DFT results

r²SCAN run on In3Te4 (space group R-3m, #166), Pd substitutional on In (site 1 of 2), substituted fraction x = 1/12 finished: electronic DOS in a window of about ±0.4 eV centered on the Fermi energy = 0.287 states/eV per atom
HSE06 run on Mo10Si5P (space group C2), neutral Mo vacancy (6-fold site), 32-atom cell finished: electronic DOS in a window of about ±0.4 eV centered on the Fermi energy = 0.455 states/eV per atom
GGA-PBEsol run on Y9Al3N2 (space group P-3m1, #164), neutral N self-interstitial, simulation box of 28 atoms finished: electronic DOS in a window of about ±0.4 eV centered on the Fermi energy = 0.509 states/eV per atom
r²SCAN run on six-layer hexagonal BaRuO3 finished: electronic DOS in a window of about ±0.4 eV centered on the Fermi energy = 0.642 states/eV per atom
r²SCAN run on Si4GeSn3 (space group Cmm2, #35), neutral Si vacancy (next to 1 Ge, 2 Si and 1 Sn), simulation box of 32 atoms finished: electronic DOS in a window of about ±0.4 eV centered on the Fermi energy = 0.199 states/eV per atom
vdW-DF3-opt1 run on YSc4 (space group I4/mmm, #139) (remark: doubtful: the result may owe much to the strain of another method's geometry) finished: electronic DOS in a window of about ±0.4 eV centered on the Fermi energy = 1.894 states/eV per atom
GGA-PBEsol run on Y8GeAs3Te3 (space group R-3m, #166), neutral N in an interstitial position, simulation box of 30 atoms finished: electronic DOS in a window of about ±0.4 eV centered on the Fermi energy = 0.355 states/eV per atom
r²SCAN run on CrRh3 (space group Pm-3m) finished: electronic DOS in a window of about ±0.4 eV centered on the Fermi energy = 1.010 states/eV per atom, electron spin polarization in an energy window around EF = 24.69 %, largest atomic spin magnetic moment = 2.804 μ_B